Calculated properties

| formula | symmetry | case | functional | remark | result |
|---|---|---|---|---|---|
| monoclinic HfO₂ | P2₁/c, #14 | interstitial Sn (Snᵢ) diffusion, path: the lowest for long-range travel along one line, charge 0 | GGA-PBEsol | not checked against measurements | migration barrier 2.21 eV; migration volume (positive if pressure raises the barrier) 8.0 Å³; slope of the migration barrier with tensile biaxial strain in the (001) plane -187 meV/%; slope of the migration barrier with tensile strain under uniaxial stress along [100] -51 meV/% |
| RuTi | Pm-3m | Cu migration by the vacancy mechanism, on Ru's site, paired with a vacancy of Ru | RPBE on r²SCAN geometries | not checked against measurements; an upper bound; activation energies built on it missed their lab check | migration barrier (in all three dimensions) 3.72 eV; top of the highest hop in which the guest moves (above the lowest guest-vacancy pair) 3.05 eV |
| TiAl₃ | I4/mmm, #139 | vacancy-mediated Co diffusion, Al-site substitutional–vacancy pair, vacancy also on the Al site | RPBE on r²SCAN geometries | not checked against measurements; activation energies built on it missed their lab check | migration barrier (within the (001) plane) 1.10 eV; upper bound on the migration barrier (in all three dimensions) 1.58 eV; top of the highest hop in which the guest moves (above the lowest guest-vacancy pair) 1.13 eV |
| diffusion of the Al self-interstitial in bulk θ-CuAl2 | - | - | GGA-PBEsol | the same calculation in r2SCAN missed its lab check; the defect's lowest form includes an antisite, and might come apart | migration barrier 0.87 eV |
| diffusion of the Ru vacancy along the coincidence interface of RuAl(110) with Si-terminated 3C-SiC(111) | - | periodic interface cell with 13:20 surface cells, 16.1° between the lattices, SiC strain 0.8% × -1.3% | GGA-PBEsol | the same calculation in r2SCAN missed its lab check; an idealized interface | migration barrier (along [001]) 2.91 eV; migration barrier (along [1-10]) 2.91 eV; migration barrier in the easiest direction minus the bulk's 0.72 eV; migration barrier in the easiest direction minus the bulk's, plus the segregation energy -0.20 eV |
| RuAl | Pm3̄m, #221 | vacancy-mediated Ta diffusion, Al-site substitutional–vacancy pair, vacancy also on the Al site | optB86b-vdW on r²SCAN geometries | not checked against measurements; activation energies built on it missed their lab check | migration barrier (in all three dimensions) 3.85 eV; top of the highest hop in which the guest moves (above the lowest guest-vacancy pair) 3.85 eV |
| Cu₂Al₃ | P3̄m1, #164 | vacant Cu site | r²SCAN | this method missed its lab check on diffusion in compounds; a lower path may exist | migration barrier (in the basal plane) 1.81 eV; activation energy of diffusion, formation plus migration (in the basal plane, stoichiometric crystal at 300 °C) 2.08 eV; migration barrier (along c) 2.08 eV; activation energy of diffusion, formation plus migration (along c, stoichiometric crystal at 300 °C) 2.36 eV |
| HfN | Fm3̄m, #225 | vacancy-mediated Co diffusion, Hf-site substitutional–vacancy pair, vacancy also on the Hf site | r²SCAN | not checked against measurements; activation energies built on it missed their lab check | migration barrier (in all three dimensions) 3.37 eV; top of the highest hop in which the guest moves (above the lowest guest-vacancy pair) 3.37 eV |